Task: estimate the rev-vdW-DF2 result for Co(iPr-amd)2 adsorbed on Co/Si-terminated CoSi(100) precovered with 3.8 I per nm² (1.56 nm² cell, iPr-amd: N,N'-diisopropylacetamidinate) (remark: the search may have missed a lower arrangement of the layer).
Answer: shortest interfacial H–Co bond, adsorbate H to surface Co 1.83 angstrom, internal Co-C bond length of the adsorbate 2.36 angstrom, longest C–C bond in the adsorbed species 1.54 angstrom, internal Co-N bond length of the adsorbate 1.90 angstrom and maximum C–N bond distance in the adsorbate 1.46 angstrom